isolated slab with 8 metal-atom layers built from bulk ferroelectric Pca21 ZrO$_{2}$ in the (011) orientation, polarization along c, per 38 Å² cell: 3 H$_{2}$O on each side, 1 H⁺ removed from the positive side and added to the negative side by r²SCAN on r²SCAN+rVV10 geometries (remark: not checked against measurements; the bare film is only metastable) => H$_{2}$O adsorption energy per cell relative to the bare film (negative = favorable) -8.788 eV